crystal & system & method & remark & result \\
\hline
F–Al pair (neutral atoms, isolated) & lowest electronic state found, head-on collision, by centre-of-mass energy & scalar-relativistic ωB97M-V & not checked against measurements & distance of closest approach (at 1000 eV) 0.3227 Å; distance of closest approach (at 3000 eV) 0.1917 Å \\
dissociation of CH$_{3}$I into CH$_{2}$I and H in the gas phase & - & PBE0-D3(BJ)//ωB97X-D3(BJ) & not checked against measurements & bond dissociation energy at 0 K 4.14 eV \\
[MoO$_{2}$Cl$_{2}$(H$_{2}$O)$_{2}$] species in an aqueous medium & distorted octahedral, singlet & ωB97M-V/SMD//B3LYP-D4 with no outer waters & - & intrinsic atomic orbital charge on Mo 1.65 e; mean intrinsic atomic orbital charge per Cl ligand -0.45 e; mean intrinsic atomic orbital charge per water ligand 0.12 e; mean intrinsic atomic orbital charge per oxo ligand -0.49 e; intrinsic atomic orbital charge on the most positive H 0.435 e \\
4H-SiC & tungsten interstitial defect, 4H polytype, charge +1, spin 1/2, about C3v symmetry, nucleus: C with 4 Si at 1.82 to 2.05 Å and 1 W at 2.19 Å, 2.19 Å from the atom with the most spin, mean of 3 alike & r²SCAN on HSE06 geometries & in a test radical the isotropic part was over 25% off the all-electron value & isotropic ¹³C hyperfine coupling a 5.16 MHz; axial ¹³C hyperfine coupling b (A∥ = a + 2b) 5.60 MHz \\
P–Ar pair (neutral atoms, isolated) & lowest electronic state found, classical scattering by the repulsive part of the potential, by centre-of-mass energy & scalar-relativistic MP2 & not checked against measurements & momentum-transfer cross section (at 100 eV) 3.38 Å²; momentum-transfer cross section (at 300 eV) 1.86 Å²; momentum-transfer cross section (at 1000 eV) 0.797 Å²; momentum-transfer cross section (at 3000 eV) 0.340 Å² \\
Cu(111) with adsorbed WCl$_{5}$ and no other surface species or termination layer & coverage 1.14 per nm², intact & r²SCAN+rVV10 & - & shortest bond from adsorbate W to surface Cu 2.55 Å; shortest bond from adsorbate Cl to surface Cu 2.35 Å; largest change in W-Cl bond length on adsorption 0.274 Å \\
amorphous InGaZnO4 of low density (5.24 g/cm³) & Ga atom (bonded to 4 O at 1.83 to 1.90 Å), defect-free, quenched sample 5 & HSE06 on r²SCAN geometries & such values missed their lab check; a learned potential made the glass & quadrupole coupling C_Q of ⁷¹Ga 12.3 MHz \\
Al$_{2}$O$_{3}$(0001) (α phase, clean surface) & C atom (bonded to 3 H and N; one of 4 alike) of intact adsorbed Zr(NEtMe)4, coverage 0.73 per nm² & HSE06 ΔSCF on r²SCAN+rVV10 geometries & not checked against measurements & core-level C 1s binding-energy shift (relative to C bonded to 3 H and N in gaseous Zr(NEtMe)4) -0.22 eV \\
Si solute at the hcp Ru Σ7 (0001) twist grain boundary & one solute atom per 1.33 nm² & GGA-PBEsol & the same calculation in r2SCAN missed its lab check & segregation energy from a substitutional site in bulk Ru (negative if bound) (most stable site) -0.64 eV \\
the gas-phase dissociative ionization e⁻ + SiMe2F2 → SiMe2F⁺ + F + 2 e⁻ & - & PBE0-D3(BJ)//ωB97X-D3(BJ) & not checked against measurements & thermochemical threshold energy at 0 K 13.55 eV \\
Y–Te pair (neutral atoms, isolated) & lowest electronic state found, positive if the Te end is positive & scalar-relativistic r²SCAN & - & dipole moment (0.8 Å apart) -3.29 D; dipole moment (0.9 Å apart) -3.48 D; dipole moment (1 Å apart) -3.62 D; dipole moment (1.1 Å apart) -3.46 D; dipole moment (1.2 Å apart) -0.59 D; dipole moment (1.3 Å apart) -0.98 D \\
AlCpI2 adsorbed on Al/Rh-terminated RhAl(110) & - & rev-vdW-DF2 & some starts fell apart, so it may be short-lived & zero-point energy change on adsorption -0.03 eV; net Bader charge on the adsorbate -0.06 e; work function change on adsorption (one adsorbate per 1.01 nm²) -0.93 eV; highest harmonic wavenumber of the adsorbate 3087 cm-1 \\